[DFT-r2SCAN] TiGeSi [C2/c, no. 15], isolated Zn solute atom (remark: it replaces Si; with a chemical potential of -0.27 eV for the replaced atom): heat of solution from its element = 0.46 eV
[DFT-r2SCAN] (100) Y3Au2Al surface [P4/mmm, no. 123], terminated by a half layer of Au2Al, with 3 Y beneath: surface energy = 1.4 J/m2
[DFT-r2SCAN] Sc2MgO [R-3m], (0001) surface, ending in Sc over O: work function = 4.3 eV
[DFT-r2SCAN] (100) A15 Ta3Sn surface, Ta2Sn-terminated, with Ta beneath: work function = 4.2 eV
[DFT-r2SCAN] Hf3Al3N [Fd-3m, no. 227], isolated La solute atom (remark: it replaces Hf): heat of solution at saturation = 2.27 eV, change of volume = 13.1 Å³ per solute atom
[HSE06 on a learned potential's paths] hexagonal GeSb4Te7 [P-3m1], Ge migration by the vacancy mechanism, charge: 2, path: the easiest: migration barrier = 1.56 eV
[DFT-HSE06] HfZrO4 (HZO) [Pc, no. 7], substitutional Ga on the Hf site next to substitutional Y on the Zr site (Ga(Hf)–Y(Zr)), ordered alloy (remark: the host may rearrange around Ga_Hf–Y_Zr(+1)): transition level above valence band (+1/0) = 0.50 eV, transition level below conduction band (+1/0) = 5.08 eV
[r2SCAN+rVV10 with HSE06 band edges] MgCd7Te8 [F-43m], F on Te's site, site 16e at 0.12 0.12 0.12: transition level above valence band (+1/-1) = 1.24 eV, transition level below conduction band (+1/-1) = 0.52 eV
[DFT-r2SCAN] (100) TaFeRu2 surface [Fm-3m, no. 225], TaFe-terminated, with 2 Ru beneath: work function = 3.9 eV
[DFT-r2SCAN] Ti7NbN8 [Fm-3m], (110) surface, ending in Ti4N4 over Ti3NbN4: work function = 3.1 eV
[r2SCAN+rVV10] MgCdTe2 [I-42d], (110) surface, ending in MgCdTe2 over MgCdTe2: surface energy = 0.4 J/m2
[DFT-HSE06] (010) KAlH4P4O14 surface [P-1, no. 2], terminated by a half layer of KH2, with O beneath, from the bulk band edges: electron affinity = -0.4 eV
[DD-RSH-CAM] Sb2Te2S [R-3m, no. 166], Te self-interstitial (Te(i)): transition level above valence band (+2/0) = 0.00 eV, transition level below conduction band (+2/0) = 0.31 eV
[r2SCAN+rVV10 with HSE06 band edges] SI2O6 (iodosyl sulfate) [C2/c, no. 15], substitutional N on the O site (N(O)), 8f (0.22, 0.49, 0.14), at equilibrium with the competing phases the host would decompose into: formation energy with Fermi level in mid gap = 3.89 eV
[DFT-r2SCAN] ZB gallium arsenide, substitutional Zn on the Ga site next to a Ga-site vacancy (Zn(Ga)–V(Ga)) (remark: Zn_Ga–v_Ga can rearrange into a lower defect): lowest energy found relative to the nearest pair (charge -4, 5.67 Å apart) = -0.25 eV
[r2SCAN+U] LuV0.75Ni0.25O3 [Pnma, no. 62], chemically disordered alloy: mean nearest neighbour distances (V–O) = 1.99 Å, mean nearest neighbour distances (Ni–O) = 2.06 Å
[DFT-HSE06] (11-1) SrNiRuO6 surface [C2, no. 5], terminated by 1.5 O (out of 2 O), with Ru beneath, from the bulk band edges: ionization potential = 6.6 eV
[r2SCAN with HSE06 band edges] In3GaN4 [Cm, no. 8], N self-interstitial (N(i)), μ_i fixed by the host's decomposition phases (remark: further charges may be stable): formation energy with Fermi level in mid gap = 1.83 eV
[r2SCAN with HSE06 band edges] AgCd2AlS4 [I-42m], Ag vacancy (remark: further charges may be stable): zero phonon line (electron capture at charge 0) = 2.24 eV
[r2SCAN with HSE06 band edges] cubic tin dioxide [Pa-3, no. 205], substitutional vanadium on the Sn site (remark: further charges may be stable): transition level above valence band (+1/0) = 1.64 eV, transition level below conduction band (+1/0) = 0.93 eV
[r2SCAN with HSE06 band edges] kappa-aluminum oxide, substitutional S on the O site (S(O)), 4a (0.02, 0.82, 0.13), allowed μ_i giving the lowest defect ΔH_f (remark: further charges may be stable): formation energy with Fermi level at valence band top (charge +4) = -2.49 eV, formation energy with Fermi level at valence band top (charge +3) = -1.04 eV, formation energy with Fermi level at valence band top (charge +2) = -0.50 eV, formation energy with Fermi level at valence band top (charge +1) = 0.87 eV, formation energy with Fermi level at valence band top (charge 0) = 2.72 eV
[DFT-r2SCAN] (100) ScTi2N surface [Cmmm, no. 65], ScTi2N-terminated, with ScTi2N beneath: surface energy = 1.7 J/m2
[DFT-r2SCAN] (001) LaAsO3 surface [P21/m, no. 11], O-terminated, with As beneath, from the bulk band edges: electron affinity = 2.3 eV
[r2SCAN with HSE06 band edges] Bi2GeO5 [Cmc21, no. 36], substitutional Dy on the Bi site (Dy(Bi)) (remark: further charges may be stable; 4f levels left out): transition level above valence band (+2/0) = 0.48 eV, transition level below conduction band (+2/0) = 3.28 eV
[DFT-HSE06] ZrO2 [P42/nmc], W on Zr's site: zero phonon line (hole capture at charge +1) = 3.30 eV, relaxation energy (hole capture at charge +1) = 1.17 eV, mean phonon energy (hole capture at charge +1) = 77 meV, lower bound on the Huang Rhys factor (hole capture at charge +1) = 15.2, classical barrier to nonradiative capture (hole capture at charge +1) = 0.97 eV, emission peak if radiative (hole capture at charge +1) = 2.13 eV
[r2SCAN with HSE06 band edges] ZnTaO3F [P-1, no. 2], substitutional Eu on the Zn site (Eu(Zn)), Δμ at the growth limit of lowest defect ΔH_f: formation energy with Fermi level in mid gap = 1.07 eV
[r2SCAN with HSE06 band edges] double perovskite Sr2ZnMoO6 [I4/m, no. 87], Mo-site vacancy (V(Mo)): zero phonon line (hole capture at charge -2) = 1.87 eV, relaxation energy (hole capture at charge -2) = 0.49 eV, mean phonon energy (hole capture at charge -2) = 48 meV, lower bound on the Huang Rhys factor (hole capture at charge -2) = 10.3, classical barrier to nonradiative capture (hole capture at charge -2) = 0.96 eV, emission peak if radiative (hole capture at charge -2) = 1.38 eV
[r2SCAN with HSE06 band edges] Hf2N2S [Immm, no. 71], substitutional F on the S site (F(S)): emission width at 300 K (hole capture at charge 0) = 0.51 eV
[DFT-HSE06] bixbyite indium(III) oxide, Ni(i) migration, 2+ charge state, unpaired electrons: 2 (remark: this method missed its lab check): migration barrier (in all three dimensions) = 1.24 eV
[DD-RSH-CAM] Tb3CuSiSe7 [P63, no. 173], Se-site vacancy (V(Se)), 6c site (0.1, 0.58, 0.74) (remark: further charges may be stable; 4f levels left out): transition level above valence band (+2/0) = 1.19 eV, transition level below conduction band (+2/0) = 1.36 eV
[r2SCAN with HSE06 band edges] Sc2In4O9 [P-3c1], Zr on Sc's site: transition level above valence band (+1/0) = 3.99 eV, transition level below conduction band (+1/0) = 0.02 eV
[DFT-r2SCAN] θ-TaN [P-6m2], dilute Ni solute (remark: it replaces Ta): heat of solution at saturation = 2.18 eV, change of volume = -2.8 Å³ per solute atom